Computed values

| Crystal | Symmetry | Theory | Magnetic moment [μB/atom] |
|---|---|---|---|
| Cs<sub>2</sub>O<sub>18</sub>VW<sub>5</sub> | Cmmm | r2SCAN meta-GGA | 0.03 |